DFT results

methylated amorphous SiO2 (a model of SiOCH), with 2.8 Si-CH3 and 1.4 OH per nm², reaction OH* + Si(OH)(OtBu)3 → C12H27O4Si* + H2O (Si(OH)(OtBu)3 = tris(tert-butoxy)(hydroxy)silane), 1.45 nm² cell, gas at 10 Pa | transition-state theory on r2SCAN+rVV10 (remark: this method missed its lab check on sticking probabilities; one patch of a glass that a learned potential made; the slab may have a lower form; with estimated vibrations) | log10 of the prefactor of the reaction from the adsorbed state in s⁻¹ (250 °C): 11.8 | log10 of the rate constant of the reaction from the adsorbed state in s⁻¹ (250 °C): -1.6
clean (0001) facet of Ru, reaction MoO2Cl2 → MoO2Cl2* (between the inhibitors) at a full inhibitor layer of ethanol (bound by EtOH → C2H5O* + ½ H2; 5.7 per nm²), less one molecule per cell,, at a gas pressure of 10 Pa, in a 1.57 nm² simulation cell | transition-state theory on r2SCAN+rVV10 (remark: not checked against measurements; from a constrained structure, not a true saddle; the adsorbed precursor is ionized, so this holds only at about one per cell; the inhibitors move aside, over an unknown barrier; the top may be a constrained point on the way into the layer; with estimated vibrations) | log10 of the prefactor of the reaction from the adsorbed state in s⁻¹ (400 °C): 12.2 | log10 of the rate constant of the reaction from the adsorbed state in s⁻¹ (400 °C): 11.7